DFT results

Formula & Space group & System & Method & Remark & Result \\
\hline
fcc iridium & Fm$\bar{3}$m & V$_{\mathrm{Ir}}$-mediated In$_{\mathrm{Ir}}$ diffusion, path: the lowest for long-range travel & DFT-r2SCAN & the same calculation in PBEsol missed its lab check & lowest principal component of the activation elastic dipole tensor, transition state minus the orientation average of the ground state (positive if the crystal expands) -2.6 eV; middle principal value of the elastic dipole difference between the transition state and the orientational average of the ground state, positive for expansion 6.7 eV; maximum eigenvalue of the elastic dipole difference P$_{saddle}$ − ⟨P$_{gs}$⟩, with ⟨ ⟩ the average over orientations (positive = expansive) 20.8 eV \\
pseudomorphic Ta/Au(110) & - & 3 monolayers & r²SCAN+rVV10 & - & work function 3.93 eV; nearest-neighbor distance from the first layer to substrate Au 2.85 Å; net atomic charge from Bader analysis, per first-layer atom 0.76 e; top-layer spin magnetic moment per atom (Hirshfeld, absolute value) 0.49 μB; ε$_{d}$ − E$_{F}$ (top layer) 0.93 eV \\
wurtzite AlN containing 8.33 at.% chromium relative to total cations & - & stress-free, one quasi-random Al44Cr4N48 cell & DFT-HSE06 & not checked against measurements & lattice constant a 3.127 Å; unit-cell parameter c 4.947 Å \\
OH-covered Cu$_{2}$O(100) (5.6 bridging OH per nm²), a model for native Cu oxide & - & bis(ethylcyclopentadienyl)ruthenium adsorbed on a full inhibitor layer of butanethiol (bound by BuSH + OH* → C4H9S* + H2O; 5.6 per nm²), less one molecule per cell,, 1.43 nm² cell & r²SCAN+rVV10 & not checked against measurements & adsorption energy for molecular (undissociated) adsorption, negative if favorable -0.71 eV \\
diamond (Fd-3m) with B on 1.56% of the C sites (2.8×10²¹ cm⁻³) & - & periodic array of neutral dopants, at the undoped r2SCAN lattice, no spin-orbit coupling & LAK on r²SCAN geometries & not checked against measurements & valence band maximum relative to the Fermi level 0.506 eV; Fermi level position below the conduction band minimum 5.122 eV \\
reaction of adsorbed Mo(OH) with adsorbed H to give adsorbed Mo and adsorbed H$_{2}$O on the (321) surface of molybdenum & - & - & optB88-vdW//rev-vdW-DF2 & the same calculation in rev-vdW-DF2 missed its lab check; the saddle is only one stage's, and another may be higher; DFT didn't follow the whole path & E$_{a}$ relative to separately adsorbed reactants 1.94 eV \\
the reaction SiH2F2* → SiH2F* + F* on Mo/Si-terminated tetragonal MoSi2(110) & - & - & optB88-vdW//rev-vdW-DF2 & not checked against measurements & ΔE$_{rxn}$ (species adsorbed separately) 0.35 eV \\
aqueous-phase Ge–O bond scission by HF + H$_{3}$O⁺ in the SiGe model cluster GeH$_{2}$(SiH$_{3}$)-OH & - & 3 further explicit waters, etchant at 1 mol/L, its parts already together, associative path & LC-ωPBE-D3(BJ)/SMD//B3LYP-D4 & this method missed its lab check; no saddle was found, so a constrained structure stands in for it & free energy of TS1 (Ge–F formation with H transfer) relative to the isolated reactants at 25 °C 28.3 kJ/mol; G(TS2) − G(separated reactants) for the Ge–O bond-breaking step at 25 °C 17.0 kJ/mol \\
Cu (111), bare & - & full inhibitor layer of acetylacetone (enol) (bound by Hacac → C5H7O2* + ½ H2), 1.48 nm² cell, 2.7 molecules per nm² & r²SCAN+rVV10 & - & average O-Cu distance in the surface bonds 2.13 Å; average Bader partial charge of the largest surface-bound fragment of a molecule -0.77 e; supercell dipole moment change from the uninhibited surface, positive when the positive end points to the vacuum 1.55 e Å \\
Ti(cyclo[CCHCHCHCHCH])(C6H6) adsorbed on Si-terminated C49-TiSi2(021) (axes a < c < b) & - & - & r²SCAN+rVV10//rev-vdW-DF2 & the same calculation in rev-vdW-DF2 missed its lab check & formation energy relative to Ti(s), CH$_{4}$(g) and H$_{2}$(g) 12.29 eV \\
Si dangling bond with two Si and one O back bonds near the interface of Si(001) with a ZrO$_{2}$/SiO$_{2}$ stack & - & 0.6 Å into the Si from interface 1, the upper (001) face of Si against SiO2 & TASK & one site in one model; shallow levels aren't counted & thermodynamically stable charge state with the Fermi level at the Si valence band maximum 1 e; charge state of lowest formation energy at the Si conduction band minimum 0.00 e \\
LiTaO3 & R3c & LiNbO3-type structure, in shear on (0001) along [-1100], other stresses relaxed & RPBE & the same calculation in r2SCAN missed its lab check; the functionals may not fail in the same way; in r2SCAN an instability sets in before the peak & ideal shear strength (first maximum of the true stress) 6.95 GPa \\